- 6H SiC (10-10) covered by P4/mmm BaNb7O9 (001): r2SCAN+rVV10 shortest distance across 1.68 Å, interface dipole -1.70 eV
- Pmc21 AlInN2 (010) [wurtzite (10-10)] covered by Fm-3m NaF (100): r2SCAN+rVV10 work of separation 0.654 J/m², shortest distance across 2.27 Å, interface dipole -1.75 eV
- R-3m Bi2Te3 (0001) covered by P-3m1 Sc2C (0001): r2SCAN+rVV10 shortest distance across 2.77 Å, interface dipole 0.0201 eV
- P63/mmc Ti3AlC2(0001) on P63/mmc Cr2AlC(0001): r2SCAN+rVV10 work of separation 4.59 J/m², shortest distance across 2.49 Å, contact potential -0.204 eV
- R-3 BaSnF6 (11-20) on R-3 ZnPtF6 (12-32): r2SCAN+rVV10 with HSE06 band edges valence offset (film less substrate) -1.58 eV, conduction offset (film less substrate) 1.90 eV
- Pm-3m BaNbO3 (100) covered by Fm-3m TiN (100): r2SCAN+rVV10 work of separation 3.11 J/m², shortest distance across 2.12 Å, contact potential 0.207 eV
- Pnma AlO2H (100) covered by Fm-3m NbN (100), fit 2: r2SCAN+rVV10 (remark: this method failed a lab check: work of separation) work of separation 0.815 J/m²
- Pm-3m YbHg(110) on Fddd Sc2S3(001): r2SCAN+rVV10 shortest distance across 2.77 Å, interface dipole -0.868 eV